First-principles data

Crystal; Symmetry; System; Functional; Result; experiment
InAlPBi; R3m, #160; -; GGA-PBEsol; C44 21.28 GPa; -
Ga₂PAs; P4̄m2, #115; using the In₂PAs cell parameters; PET-OMat-S (machine-learned potential); "C44 32.55 GPa; Poisson's ratio (Voigt–Reuss–Hill average) -0.051; aggregate compressional wave velocity VP 3.977 km s⁻¹; transverse acoustic velocity vT in polycrystalline form 2.879 km s⁻¹; Debye characteristic temperature from elastic data 304.9 K"; -
InGaN2; P3m1; -; PET-MAD-S 1.6 (machine-learned potential); "C44 62.87 GPa; Poisson's ratio (Voigt–Reuss–Hill average) 0.298; HV (empirical estimate) 11.15 GPa; aggregate compressional wave velocity VP 6.256 km s⁻¹; transverse acoustic velocity vT in polycrystalline form 3.354 km s⁻¹; Debye characteristic temperature from elastic data 469.0 K"; -
ZrTiInC; P6̄m2, #187; -; PET-OMat-S (machine-learned potential); "C44 65.20 GPa; Poisson's ratio (Voigt–Reuss–Hill average) 0.224; aggregate compressional wave velocity VP 5.716 km s⁻¹; transverse acoustic velocity vT in polycrystalline form 3.409 km s⁻¹; Debye characteristic temperature from elastic data 437.6 K"; -
RuMoN₂; P3̄m1, #164; -; PET-OMat-S (machine-learned potential); "C44 189.7 GPa; Poisson's ratio (Voigt–Reuss–Hill average) 0.334; aggregate compressional wave velocity VP 6.992 km s⁻¹; transverse acoustic velocity vT in polycrystalline form 3.491 km s⁻¹; Debye characteristic temperature from elastic data 542.6 K"; -
K₂W₃O₉; P3̄m1, #164; -; PET-OMAD-S (machine-learned potential); "C44 171.9 GPa; Poisson's ratio (Voigt–Reuss–Hill average) 0.256; aggregate compressional wave velocity VP 7.269 km s⁻¹; transverse acoustic velocity vT in polycrystalline form 4.163 km s⁻¹; Debye characteristic temperature from elastic data 592.8 K"; -
lonsdaleite Si; -; -; GFN1-xTB (tight binding); C44 34.64 GPa; -
InAl2P2As; P3m1; -; PET-OMat-S (machine-learned potential); "C44 33.26 GPa; Poisson's ratio (Voigt–Reuss–Hill average) 0.268; HV (empirical estimate) 5.678 GPa; aggregate compressional wave velocity VP 5.738 km s⁻¹; transverse acoustic velocity vT in polycrystalline form 3.232 km s⁻¹; Debye characteristic temperature from elastic data 373.8 K"; -
Ga4Sb3Bi; P-4m2; -; SevenNet-l3i5 (machine-learned potential); C44 20.32 GPa; -
PbGeTi₂O₆; P4/mmm, #123; -; MACE-MPA-0 (machine-learned potential); C44 70.30 GPa; -
KCeCo₂O₆; P4/mmm, #123; -; MACE-MPA-0 (machine-learned potential); "C44 86.58 GPa; Poisson's ratio (Voigt–Reuss–Hill average) 0.309; aggregate compressional wave velocity VP 6.214 km s⁻¹; transverse acoustic velocity vT in polycrystalline form 3.266 km s⁻¹; Debye characteristic temperature from elastic data 485.6 K"; -
Pb₃CGe₂; I4̄m2, #119; -; PET-OMAD-S (machine-learned potential); C44 22.54 GPa; -
HfTiMoN₃; P3m1, #156; -; PET-OMat-S (machine-learned potential); "C44 166.8 GPa; Poisson's ratio (Voigt–Reuss–Hill average) 0.345; aggregate compressional wave velocity VP 6.196 km s⁻¹; transverse acoustic velocity vT in polycrystalline form 3.015 km s⁻¹; Debye characteristic temperature from elastic data 460.3 K"; -
Cd₂SSe; P4/mmm, #123; -; GGA-PBEsol; C44 28.40 GPa; -
Cu₆Cr₂O₈BrCl; P4mm, #99; -; PET-OMat-S (machine-learned potential); "C44 17.23 GPa; Poisson's ratio (Voigt–Reuss–Hill average) 0.413; aggregate compressional wave velocity VP 5.344 km s⁻¹; transverse acoustic velocity vT in polycrystalline form 2.055 km s⁻¹; Debye characteristic temperature from elastic data 298.3 K"; -
Ru; Fm-3m; -; RPBE; "C44 238.3 GPa; Poisson's ratio (Voigt–Reuss–Hill average) 0.243; aggregate compressional wave velocity VP 6.672 km s⁻¹; transverse acoustic velocity vT in polycrystalline form 3.888 km s⁻¹; Debye characteristic temperature from elastic data 532.4 K"; "Ru (P63/mmc): longitudinal speed of sound 6728 m/s (polycrystal, 293 K), Debye temperature 600 K (0 K); Ru (hcp, P63/mmc): Poisson's ratio 0.25, transverse speed of sound 3740 m/s"
Ga₂Al₃Sb₄As; R3m, #160; -; MACE-MPA-0 (machine-learned potential); C44 23.00 GPa; -
Ga4TeSe2S; P3m1; -; MACE-MPA-0+D3(BJ) (machine-learned potential); "C44 9.89 GPa; Poisson's ratio (Voigt–Reuss–Hill average) 0.270"; -
Bi₅AsSe₃Te₃; P3m1, #156; -; SevenNet-0+D3(BJ) (machine-learned potential); C44 12.69 GPa; -
CdZn₄S₄Se; R3m, #160; -; Stillinger-Weber (force field); C44 30.47 GPa; -
ZnGeO₃ ilmenite; -; -; rigid-ion Morse (force field); C44 56.96 GPa; -
fcc In; -; -; GGA-PBE; "C44 8.02 GPa; Poisson's ratio (Voigt–Reuss–Hill average) 0.458"; In (I4/mmm): Poisson's ratio 0.441 (polycrystal, 298 K)
hexagonal-diamond Ge; P63/mmc; -; Tersoff (force field); "C44 53.62 GPa; Poisson's ratio (Voigt–Reuss–Hill average) 0.195; HV (empirical estimate) 8.770 GPa; aggregate compressional wave velocity VP 5.362 km s⁻¹; transverse acoustic velocity vT in polycrystalline form 3.301 km s⁻¹; Debye characteristic temperature from elastic data 383.4 K"; "Ge (Fd-3m): Poisson's ratio 0.27 (298 K), transverse speed of sound 3.26 km/s; Ge (cubic, Fd-3m): longitudinal speed of sound 5.295 km/s (0 K); Ge (diamond, Fd-3m): Knoop hardness 780 kgf/mm² (300 K), Debye temperature 370 K (0 K)"
ε-Fe; -; -; PET-OMat-S (machine-learned potential); C44 107.8 GPa; -